Calculated properties

Compound, Space group, System, Functional, Remark, Result
beta-silicon nitride, #176, Ta_Si defect, hybrid DFT (HSE06), "spin-orbit coupling matters here, and is left out; less sure for a partly filled d or f shell; the host's gap may be too narrow; this method missed its lab check", transition level ε(0/1+) measured from the VBM 3.08 eV; transition level ε(0/1+) measured down from the CBM 2.69 eV; transition level ε(1−/0) measured from the VBM 4.31 eV; transition level ε(1−/0) measured down from the CBM 1.46 eV; transition level ε(2−/1−) measured from the VBM 5.08 eV; transition level ε(2−/1−) measured down from the CBM 0.69 eV
tetragonal rutile tin dioxide, -, Mnᵢ defect, DD-RSH-CAM, a lower state may be missing; less sure for a partly filled d or f shell; an unsure finite-size correction; a charge may not be stable; the carriers may be the host's own; the host's gap may be too wide; this method missed its lab check, transition level ε(4+/5+) measured from the VBM 0.76 eV; transition level ε(4+/5+) measured down from the CBM 3.39 eV
substitutional W at the S site in a freestanding 2H-WS₂ monolayer under a compressive biaxial strain of 2%, -, -, r2SCAN+rVV10, the same atoms are lower as another defect; such values missed their lab check, transition level ε(0/1+) measured from the VBM 0.76 eV; transition level ε(0/1+) measured down from the CBM 1.35 eV; ε(+1/0) vs. vacuum -5.11 eV; transition level ε(1−/0) measured from the VBM 1.81 eV; transition level ε(1−/0) measured down from the CBM 0.30 eV; ε(0/-1) vs. vacuum -4.06 eV
cubic boron arsenide, #216, "As_B defect, most stable geometry for each charge state", DD-r2SCAN, not checked against measurements, transition level ε(1+/2+) measured from the VBM 0.77 eV; pressure coefficient of ε(+2/+1) − EV 4 meV/GPa; ∂(E_CBM − ε(+2/+1))/∂P -10 meV/GPa
diamond (carbon), -, "F_C defect, N↑ − N↓ equivalent to 2 μB at q = -1 and 1 μB at q = -2", hybrid DFT (HSE06), -, transition level ε(2−/1−) measured from the VBM 5.15 eV; transition level ε(2−/1−) measured down from the CBM 0.14 eV
extra Ga atom in H-free amorphous silicon oxycarbide with 9% C, -, mean of per-cell minimum-energy sites, PBEsol on r2SCAN geometries, not checked against measurements; the glass is a bond-switching model; inside a band, transition level ε(1+/3+) measured from the VBM -0.03 eV
Cl_i (within the layer) in free-standing single-layer BiOCl, -, -, r2SCAN+rVV10 + SOC, the same atoms are lower as another defect; such values missed their lab check, transition level ε(1+/2+) measured from the VBM -0.25 eV; transition level ε(1+/2+) measured down from the CBM 3.09 eV; ε(+2/+1) vs. vacuum -7.98 eV; transition level ε(0/1+) measured from the VBM 1.86 eV; transition level ε(0/1+) measured down from the CBM 0.99 eV; ε(+1/0) vs. vacuum -5.88 eV
one excess Ru atom in hydrogenated a-SiCN at 21 at.% H, -, mean of per-cell minimum-energy sites, r2SCAN+rVV10 on r2SCAN geometries, not checked against measurements; the glass is a bond-switching model; charge or spin leaves the guest in some cells; the guest binds to a flaw of the glass in some cells; inside a band, transition level ε(2+/3+) measured from the VBM -0.37 eV
"1T-SnSe₂ (monolayer, free-standing), defect: F adatom", -, -, hybrid DFT (HSE06), the defect holds the carrier little better than the perfect sheet does; the same atoms are lower as another defect; a charge is only barely stable; such values missed their lab check, transition level ε(1+/2+) measured from the VBM 0.03 eV; transition level ε(1+/2+) measured down from the CBM 1.49 eV; ε(+2/+1) vs. vacuum -6.55 eV
B-tantalum pentoxide, -, Nb_Ta defect, G0W0@r2SCAN + r2SCAN relaxation energies, less sure for a partly filled d or f shell; the host's gap is unsure; not converged with the cell's size; not checked against measurements, transition level ε(1−/0) measured from the VBM 4.50 eV
Ni on Se's site in free-standing monolayer 1T-PtSe2, -, -, r2SCAN+rVV10 + SOC, an unsure charge correction; such values missed their lab check, transition level ε(2−/1−) measured from the VBM 2.13 eV; transition level ε(2−/1−) measured down from the CBM -0.74 eV; ε(-1/-2) vs. vacuum -3.62 eV
MgAl2O4 spinel, Fd-3m, Mo on Mg's site, DD-RSH-CAM, less sure for a partly filled d or f shell; the host's gap may be too wide, transition level ε(0/1+) measured from the VBM 6.16 eV; transition level ε(0/1+) measured down from the CBM 3.07 eV; transition level ε(1−/0) measured from the VBM 7.59 eV; transition level ε(1−/0) measured down from the CBM 1.64 eV; transition level ε(2−/1−) measured from the VBM 8.64 eV; transition level ε(2−/1−) measured down from the CBM 0.59 eV
arsenic triselenide, #12, "Ru_As defect, 4i site, CN = 6 (Se), mean d = 2.68 Å", DD-RSH-CAM, may be too deep; less sure for a partly filled d or f shell; this method missed its lab check, transition level ε(1−/0) measured from the VBM 0.57 eV; transition level ε(1−/0) measured down from the CBM 0.37 eV
alpha-alumina, -, Ce_Al defect, hybrid DFT (HSE06), less sure for a partly filled d or f shell; a charge may not be stable; the carriers may be the host's own; the host's gap may be too narrow; not checked against measurements, transition level ε(1+/2+) measured from the VBM 0.10 eV; transition level ε(1+/2+) measured down from the CBM 8.01 eV
O interstitial in amorphous In-Ga-Zn-O (In:Ga:Zn = 2:1:1), -, "peroxide dumbbell when relaxed at charge 0, O–In bonds of 2.25/2.34 Å at one end and 2.23/2.29/2.30 Å at the other", hybrid DFT (HSE06), "a learned potential made the glass; not checked against measurements, and a related check on crystals missed; one site in one model", transition level ε(2−/0) measured from the VBM 1.42 eV
c-BN, -, Cu at the B position, r2SCAN with HSE06 band edges, less sure for a partly filled d or f shell; the host's gap may be too narrow; this method missed its lab check, transition level ε(0/1+) measured from the VBM 1.16 eV; transition level ε(0/1+) measured down from the CBM 4.63 eV; transition level ε(1−/0) measured from the VBM 2.33 eV; transition level ε(1−/0) measured down from the CBM 3.46 eV; transition level ε(2−/1−) measured from the VBM 3.84 eV; transition level ε(2−/1−) measured down from the CBM 1.95 eV